Q: What does HSE06 give for H_i point defect near the interface of a-Y2O3 on a-SiO2 (interface 2, 5.6 Å into a-Y2O3, charge +1: bonded to 1 O + 1 Y, charge -2: bonded to 4 Y) (remark: one site in one model; its depth differs with its charge; this method missed its lab check)?
A: The isotropic HFCC (89Y) of the atom with the largest spin population, charge state -2 is -87.9 MHz.